{"formula": "B2 Co1 Ta2", "sg": "Immm", "xc": "r²SCAN", "reflectance (450 nm) [%]": 48, "reflectance (550 nm) [%]": 48, "reflectance (633 nm) [%]": 51, "reflectance (650 nm) [%]": 52}
{"formula": "Ag2 Ge1 O6 Te1", "sg": "P3̄1c", "xc": "HSE06", "calculated least direct gap [eV]": 1.75, "calculated band gap with spin-orbit coupling [eV]": 1.72, "calculated least direct gap with spin-orbit coupling [eV]": 1.72}
{"formula": "Cs2 Cu1 H3", "sg": "P6₃/mmc", "xc": "r²SCAN+rVV10", "hole mass (in the ab plane) [m_e]": 1.0, "hole mass (along c) [m_e]": 1.9}
{"formula": "Ca1 Ga3 Ir1", "sg": "I4mm", "xc": "r²SCAN", "nearest neighbours (Ir–Ga) [Å]": 2.41, "nearest neighbours (Ca–Ga) [Å]": 3.19}
{"formula": "Ni1 Pd4 Pt3", "sg": "I4/mmm", "xc": "r²SCAN", "calculated band gap [eV]": 0.00}
{"formula": "Ga2 Ti9 Zn1", "sg": "P4/mmm", "xc": "r²SCAN", "shear modulus [GPa]": 63.7, "Young's modulus [GPa]": 161, "Poisson ratio": 0.26, "density [g/cm³]": 5.44, "hydrostatic bulk modulus [GPa]": 112, "universal anisotropy index": 0.68}
{"formula": "barium antimonate (BaSb₂O₆)", "sg": "P3̄1m", "xc": "r²SCAN", "electron mass (in the ab plane) [m_e]": 0.40, "electron mass (along c) [m_e]": 0.61}
{"formula": "Cr2MnSi", "sg": "Immm", "xc": "r²SCAN", "states at the Fermi level [per eV per atom]": 0.61}